Task: estimate the DFT-HSE06 result for trigonal Sn3ZrS3Se5 in P3m1.
Answer: calculated Eg^dir 1.757 eV

Q: What does SOGGA11-X give for triclinic ZrICl in P1 (Cm ordered phase)?
A: The calculated electronic band gap is 2.36 eV.

Q: What does DFT-PBEsol give for monoclinic LiCN in Cc (at a pressure of 0.5 GPa)?
A: The VRH shear modulus G is 5.84 GPa, the Hill-averaged Young's modulus is 16.41 GPa, the Poisson's ratio νH in the Hill approximation is 0.404, the longitudinal sound velocity vl (polycrystalline) is 5.234 km s⁻¹ and the speed of sound (shear waves, polycrystal) is 2.101 km s⁻¹.

Task: estimate the DFT-HSE06 result for tetragonal CaSnN2 in P4/nmm (keeping the CaZrN2 lattice).
Answer: strong-absorption onset (α = 10 μm⁻¹) 3.450 eV, reflectance at 589 nm 18.04 %, refractive index n (λ = 589 nm) 2.477, extinction coefficient k at 589 nm 0.004, refractive index n (λ = 193 nm) 2.324 and extinction coefficient k at 193 nm 1.174

Q: What does DFT-r2SCAN give for tetragonal Ba2Au6SiGe in P4mm (at a pressure of 8 GPa)?
A: The unit cell dimension a is 6.238 Å, the c-axis length is 5.445 Å, the ρ_calc is 12.21 g/cm^3, the nearest-neighbor distance averaged over all atoms is 2.606 Å, the d_min(Si–first shell) is 2.395 Å and the first-shell Si bond distance (max.) is 2.462 Å.

Q: What does HISS give for tetragonal Pt5PbP in P4/mmm?
A: The calculated electronic band gap is 0.00 eV.

Task: estimate the DFT-HSE06 result for trigonal PbZn5Se4Te2 in P3m1 (keeping the PbCd5Se4Te2 lattice) (remark: doubtful: a control may not isolate what it is meant to, or may not be quite as described).
Answer: calculated Eg^dir 0.377 eV

Task: estimate the DFT-PBEsol result for cubic La2RuScSe6 in Fm-3m (at a pressure of 1 GPa).
Answer: V/N 23.6 A^3/atom

Q: What does DFT-r2SCAN give for tetragonal IrCoAl2 in P4/mmm ((001) in-plane biaxial strain of +3%, no out-of-plane cell relaxation) (remark: doubtful)?
A: The strain energy is 32.73 meV per atom.

Task: estimate the DFT (LDA) result for trigonal Nb3TeBr7 in P3m1 (remark: doubtful).
Answer: conduction-band effective mass 1.69 m₀

Q: What does HSE12s give for orthorhombic LaPdZn in Pnma?
A: The N(E) within ~0.4 eV of EF is 0.538 states/eV per atom.

Q: What does vdW-DF-cx give for tetragonal Mg4CuGa in I422 (+0.8% biaxial strain parallel to (110)) (remark: doubtful)?
A: The strain energy is 0.738 meV per atom.

Q: What does DFT-HSE06 give for tetragonal Ga2Al4P3Sb3 in P-4m2 (P-4m2 site ordering, fraction of unlike pairs = 22%)?
A: The V/N is 24.5 A^3/atom.

Q: What does DFT-HSE06 give for rhombohedral BaNiC2O6 in R-3m (remark: not the ground state; doubtful)?
A: The conduction-band effective mass is 1.58 m₀.

Q: What does DFT-PBEsol give for cubic UV2 in Fd-3m (uniaxial [001] strain of +1.5%) (remark: without LO-TO splitting)?
A: The ω_max(Γ) is 344 1/cm.

Q: What does HSE12s give for cubic K2IrBr6 in Fm-3m?
A: The calculated electronic band gap is 0.00 eV.

Task: estimate the vdW-DF-C09 result for orthorhombic Ni3PtAg5 in Imm2 (ferromagnetically ordered).
Answer: calculated electronic band gap 0.00 eV

Q: What does DFT-PBEsol give for hexagonal Ti4PbSiN2 in P-6m2 (keeping the Ti4SnSiN2 lattice)?
A: The N(E) within ~0.2 eV of EF is 0.619 states/eV per atom, the VRH shear modulus G is 86.04 GPa, the Hill-averaged Young's modulus is 222.4 GPa, the elastic constant C11 is 265.1 GPa, the elastic constant C12 is 109.8 GPa and the elastic constant C13 is 144.2 GPa.

Task: estimate the PBEsol+DMFT result for Ti2FeAuCo2Al2 in P-4m2 (-0.75% biaxial strain in the (001) plane).
Answer: maximum long-time d-shell magnetic moment in the paramagnetic phase 0.657 μB, largest instantaneous d-shell magnetic moment 1.673 μB and m*/m_band 1.768

Task: estimate the rVV10 result for monoclinic XeC2O4F2 in C2/m (at a pressure of 1.5 GPa) (remark: without LO-TO splitting).
Answer: ω_max(Γ) 2283 1/cm

Task: estimate the DFT-r2SCAN result for CrHfF6 in I4/mmm.
Answer: magnetic moment 0.50 μB per atom

Task: estimate the DFT-r2SCAN result for trigonal Hg4Zn2S3Te3 in P3m1 (at a pressure of 4.5 GPa).
Answer: unit cell dimension a 4.203 Å, c-axis length 20.65 Å, ρ_calc 7.422 g/cm^3, nearest-neighbor distance averaged over all atoms 2.465 Å, d_min(S–first shell) 2.272 Å and first-shell S bond distance (max.) 2.559 Å

Task: estimate the DFT-PBEsol result for Mg2CoZn3 in R-3m.
Answer: formation energy -0.16 eV per atom

Q: What does DFT-PBEsol give for rhombohedral LaGaB2O6 in R-3?
A: The formation energy is -2.69 eV per atom.

Q: What does DFT-r2SCAN give for hexagonal VAu2 in P6/mmm (keeping the NbAu2 lattice)?
A: The magnetic moment is 0.94 μB per atom.

Task: estimate the DFT-PBEsol result for rhombohedral Ge5S2Se2Te in R3m (remark: doubtful: it relaxed to a cell whose proportions differ from the given one's by over 8%).
Answer: V/N 21.6 A^3/atom

Q: What does CHGNet 0.3.0 (machine-learned potential) give for monoclinic NiPtAu2Ag4 in Pm (-1.5% biaxial strain parallel to (001))?
A: The V/N is 16.6 A^3/atom.

Q: What does HSE06+D3(BJ) give for monoclinic HfZrPtS3Se3 in Cm (remark: doubtful)?
A: The extinction coefficient k at 589 nm is 0.907.

Task: estimate the MACE-MPA-0 (machine-learned potential) result for Cu2ZnGeSTe3 in Cm.
Answer: V/N 25.8 A^3/atom

Task: estimate the DFT-r2SCAN result for Nb3W4Mo in I4/mmm (I4/mmm order with 50% unlike pairs).
Answer: N(E) within ~0.4 eV of EF 0.515 states/eV per atom and energy difference ΔE with respect to the P4/mmm ordered configuration -0.697 meV per atom

Q: What does HSE06+D3 give for HfSnPtSe6 in R3 (at 1 GPa)?
A: The unit cell dimension a is 6.419 Å, the c-axis length is 18.20 Å, the ρ_calc is 7.411 g/cm^3, the nearest-neighbor distance averaged over all atoms is 2.549 Å, the d_min(Pt–first shell) is 2.513 Å and the first-shell Pt bond distance (max.) is 2.515 Å.

Q: What does DFT (LDA) give for trigonal H8TiP2F6 in P-3m1?
A: The calculated electronic band gap is 4.96 eV.